{"compound": "ALD surface step Cu(CH3NC(CH3)NCH2)* → Cu* + CH3NC(CH3)NCH2* on the Al-terminated θ-CuAl2(001) slab", "method": "harmonic transition-state theory on RPBE//rev-vdW-DF2", "remark": "the surface itself rearranges; no saddle, as the path falls straight to the products", "log10 of the reverse reaction rate per site in s⁻¹ at unit coverages and 300 °C": 8.1}
{"compound": "the reaction TiF4* + H* → TiF3* + HF* on Si-terminated C49-TiSi2(021) (axes a < c < b)", "method": "harmonic transition-state theory on optB88-vdW//rev-vdW-DF2", "remark": "the same calculation in rev-vdW-DF2 missed its lab check on barriers; the surface itself rearranges; only an estimate, as no saddle converged", "log10 of the reverse reaction rate per site in s⁻¹ at unit coverages and 300 °C": 3.5}
{"compound": "bond scission of adsorbed SiH2Cl2 that gives SiH2Cl* and Cl* on ruthenium (0001)", "method": "harmonic transition-state theory on RPBE//rev-vdW-DF2", "remark": "it probably has a faster way to split; no saddle was found on the path; a reactant or product has no intact minimum", "log10 of the reverse reaction rate per site in s⁻¹ at unit coverages and 300 °C": -10.2}
{"compound": "the reaction CH3C(CH)N* → CH3CCH* + N* on Co/Si-terminated CoSi(100)", "method": "harmonic transition-state theory on r²SCAN+rVV10//rev-vdW-DF2", "remark": "the same calculation in rev-vdW-DF2 missed its lab check on barriers; the energy of spin polarization is rev-vdW-DF2's; the slab's lower magnetic state isn't used", "log10 of the reverse reaction rate per site in s⁻¹ at unit coverages and 300 °C": 5.7}